Q: What does PBE+U give for tetragonal SrMoO4?
A: The static dielectric constant ε_0 is 10.4.
As measured, it has a static permittivity of 9.49 (ceramic, microwave frequency).